Ca$_5$Si$_2$N$_6$ [C2/m] / DD-RSH-CAM / calculated excess of the least direct gap over the band gap by DD-RSH-CAM 0.15 eV
Mg$_3$ZnO$_4$ [I4/mmm] / DD-RSH-CAM with spin-orbit coupling / calculated excess of the least direct gap over the band gap by DD-RSH-CAM 0.82 eV
Na$_3$AgS$_2$ [Ibam] / DD-RSH-CAM with spin-orbit coupling / calculated excess of the least direct gap over the band gap by DD-RSH-CAM 0.40 eV
Cu$_2$ZrCl$_6$ [P$\bar{3}$] / DD-RSH-CAM with spin-orbit coupling / calculated excess of the least direct gap over the band gap by DD-RSH-CAM 0.21 eV
antifluorite Mg$_2$Ge [Fm$\bar{3}$m] / DD-RSH-CAM with spin-orbit coupling / calculated excess of the least direct gap over the band gap by DD-RSH-CAM 1.28 eV
KNa$_2$BP$_2$ [C2/m] / DD-RSH-CAM / calculated excess of the least direct gap over the band gap by DD-RSH-CAM 0.26 eV
CsSeCN [P4/nmm] / DD-RSH-CAM with spin-orbit coupling / calculated excess of the least direct gap over the band gap by DD-RSH-CAM 0.10 eV
MgSnP$_2$ [I$\bar{4}$2d] / DD-RSH-CAM with spin-orbit coupling / calculated excess of the least direct gap over the band gap by DD-RSH-CAM 0.00 eV
CaSnN₂ [R-3m] / DD-RSH-CAM with spin-orbit coupling / calculated excess of the least direct gap over the band gap by DD-RSH-CAM 0.09 eV
ZnGa$_2$GeO$_6$ [R3] / DD-RSH-CAM with spin-orbit coupling / calculated excess of the least direct gap over the band gap by DD-RSH-CAM 0.08 eV
BaSn$_3$S$_4$ [R3m] / DD-RSH-CAM with spin-orbit coupling / calculated excess of the least direct gap over the band gap by DD-RSH-CAM 0.00 eV
SrCd2As2 [P-3m1] / DD-RSH-CAM with spin-orbit coupling / calculated excess of the least direct gap over the band gap by DD-RSH-CAM 0.00 eV
rhombohedral LaGaO$_3$ / DD-RSH-CAM with spin-orbit coupling / calculated excess of the least direct gap over the band gap by DD-RSH-CAM 0.08 eV
defect chalcopyrite ZnIn$_2$Te$_4$ / DD-RSH-CAM with spin-orbit coupling / calculated excess of the least direct gap over the band gap by DD-RSH-CAM 0.00 eV
CdSnSiS$_4$ [I$\bar{4}$] / DD-RSH-CAM with spin-orbit coupling / calculated excess of the least direct gap over the band gap by DD-RSH-CAM 0.15 eV
bismoclite (BiOCl) [P4/nmm] / DD-RSH-CAM with spin-orbit coupling / calculated excess of the least direct gap over the band gap by DD-RSH-CAM 0.72 eV
SbAs [P6$_3$mc] / DD-RSH-CAM with spin-orbit coupling / calculated excess of the least direct gap over the band gap by DD-RSH-CAM 0.59 eV
NaSrP [P$\bar{6}$2m] / DD-RSH-CAM with spin-orbit coupling / calculated excess of the least direct gap over the band gap by DD-RSH-CAM 0.00 eV
AgGaTeSe [Pna2$_1$] / DD-RSH-CAM with spin-orbit coupling / calculated excess of the least direct gap over the band gap by DD-RSH-CAM 0.00 eV
zinc-blende GaAs [F$\bar{4}$3m] / DD-RSH-CAM with spin-orbit coupling / calculated excess of the least direct gap over the band gap by DD-RSH-CAM 0.00 eV
NaAlTe2 [I4/mcm] / DD-RSH-CAM with spin-orbit coupling / calculated excess of the least direct gap over the band gap by DD-RSH-CAM 0.10 eV
Li$_8$SnO$_6$ [R$\bar{3}$] / DD-RSH-CAM with spin-orbit coupling / calculated excess of the least direct gap over the band gap by DD-RSH-CAM 0.01 eV
Cs$_2$B$_4$O$_7$ [Fdd2] / DD-RSH-CAM with spin-orbit coupling / calculated excess of the least direct gap over the band gap by DD-RSH-CAM 0.00 eV
GeTe [P63mc] / DD-RSH-CAM with spin-orbit coupling / calculated excess of the least direct gap over the band gap by DD-RSH-CAM 0.63 eV
Na$_2$Li$_2$AgCl$_5$ [Immm] / DD-RSH-CAM with spin-orbit coupling / calculated excess of the least direct gap over the band gap by DD-RSH-CAM 0.59 eV
BaZn2P2 [Pnma] / DD-RSH-CAM with spin-orbit coupling / calculated excess of the least direct gap over the band gap by DD-RSH-CAM 0.00 eV
InSbO4 [I41md] / DD-RSH-CAM with spin-orbit coupling / calculated excess of the least direct gap over the band gap by DD-RSH-CAM 0.00 eV
NaH$_2$S(SeH) [Pmc2$_1$] / DD-RSH-CAM with spin-orbit coupling / calculated excess of the least direct gap over the band gap by DD-RSH-CAM 0.00 eV
Ba$_3$Ti$_2$GeO$_9$ [Cm] / DD-RSH-CAM with spin-orbit coupling / calculated excess of the least direct gap over the band gap by DD-RSH-CAM 0.11 eV
Zr$_2$HS$_3$Br$_3$ [Cm] / DD-RSH-CAM with spin-orbit coupling / calculated excess of the least direct gap over the band gap by DD-RSH-CAM 0.03 eV
NaPbSeBr [P4/nmm] / DD-RSH-CAM with spin-orbit coupling / calculated excess of the least direct gap over the band gap by DD-RSH-CAM 0.00 eV
Cs$_2$LiAlP$_2$ [Ibam] / DD-RSH-CAM with spin-orbit coupling / calculated excess of the least direct gap over the band gap by DD-RSH-CAM 0.18 eV